formula; system; functional; remark; result
AlN(0001) with 0.75 ML NH2 and 0.25 ML NH3 together capping every top Al atom; "surface N atom (bonded to 2 H and Al, and to Al of the adsorbate; accepting an H bond from N, donating 2 H bonds to N; 0.1 Å above the adsorbate-free surface's top heavy atom) beside intact adsorbed AlEt3, areal coverage of 1.00 per square nanometer"; PBEsol ΔSCF on r2SCAN+rVV10 geometries; "its lab check passed, but had no case like this; the slab has an unscreened polarization field; the slab's own field lowers the top's lines by roughly 0.55 eV against the substrate's"; "core-level N 1s binding energy (from the vacuum level of the adsorbate-free surface, calibrated to one measured line) 401.90 eV; core-level N 1s binding-energy shift (relative to the substrate's own line) 1.06 eV"
Ru(0001), with a quarter layer of O in hcp hollows (2×2); "surface O atom (bonded to Ru, and to Si of the adsorbate; 0.9 Å above the adsorbate-free surface's top heavy atom) beside the adsorbed product of the step Si2Cl6 → SiCl3* + SiCl3* (SiCl3 = trichlorosilyl), coverage 0.99 per nm²"; RPBE ΔSCF on r2SCAN+rVV10 geometries; "its lab check passed, but had no case like this; the product may have lower forms"; core-level O 1s binding energy (from the Fermi level, calibrated to one measured line) 530.18 eV
pristine (110) surface of rutile TiO2; ordered monolayer of the phosphonic acid C11H25O4P (R-PO(OH)2 → RPO3H* + H*, R = 11-hydroxyundecyl, H* on a surface anion); rev-vdW-DF2; "not checked against measurements; sensitive to the slab's thickness; a small difference, which magnifies errors; at one density or more, protons moved, so the layer isn't quite the equation's product"; reaction energy per added molecule (on going from 2.61 to 3.49 per nm², negative if favourable) -3.0 eV
free-standing (101)-oriented anatase TiO2 film (I41/amd, 6 cation layers thick); 2×1 surface cell, unpassivated surfaces, 1 La_Ti and 1 F_O co-doping per 39 Å² supercell, dopants in the central layers of the slab; r2SCAN+rVV10; not checked against measurements; "shortest distance from La to F 2.32 Å; mean change in the bond vectors far from the dopants 0.04 Å"